DFT results

Formula, Space group, System, Functional, Remark, Result
titanium molybdenum nitride (TiMo3N4), P-6m2, -, r²SCAN, -, lattice constant a 2.848 Å; c 11.32 Å
Ga3AlIn4Se4Te4, -, free-standing 2D crystal, PW91, doubtful, E_vac − E_VBM 5.1 eV
YN, P63/mmc, "C substituting for N, 1 in 24", AM05, doubtful: it includes the strain energy of another functional's geometry, substitution energy 4.6 eV
rutile-type CaBr2, P42/mnm, "(001) surface, 8.8 Å film", SCAN, -, EA 2.0 eV
TaWS3Se, -, "Br substituting for Se in a sheet, 16.7% Br", GGA-PBEsol, -, density of electronic states g(E) within roughly 0.4 eV on either side of the Fermi level 0.404 states/eV per atom
platinum nickel germanide (PtNiGe2), P2_1/m, -, GGA-PBE, -, density of electronic states g(E) within roughly 0.2 eV on either side of the Fermi level 0.367 states/eV per atom
Ga2AlInAs3Sb, Cm, -, r²SCAN, -, ρ_calc 5.081 g/cm³; mean nearest-neighbor separation 2.496 Å; lattice constant a 13.87 Å; lattice constant b 4.166 Å; c 7.212 Å; lattice angle β of the conventional cell 99.98 deg
Au-Cu-Sn compound AuCuSn2, Imm2, -, PET-MAD-S 1.6 (machine-learned potential), -, lowest optical phonon frequency at Γ (imaginary shown as negative) 40.98 cm-1